First-principles data

Compound	Symmetry	Case	Theory	Remark	Result
rock-salt MnN	-	point defect Ag_Mn, 1 in 16	HSE06	not the ground state	N(E) within ~0.4 eV of EF 0.199 states/eV per atom; spin polarisation near the Fermi level 98.78 %; net spin magnetisation per cell 58 μB; highest spin magnetic moment among all atomic sites 3.876 μB
CaMg₅P₄	P3̄m1	-	PET-MAD-S 1.6+D3(BJ) (machine-learned potential)	-	E_f -0.98 eV atom⁻¹
CaRh₂Ge₂	I4/mmm	point defect Geᵢ (q = 0), 25-atom cell	r2SCAN+SOC	-	N(E) within ~0.4 eV of EF 0.396 states/eV per atom
MnFe₄Pt₃Ni₂	C2/m	-	r²SCAN	-	N(E) within ~0.4 eV of EF 0.614 states/eV per atom; spin polarisation near the Fermi level -56.02 %; highest spin magnetic moment among all atomic sites 3.804 μB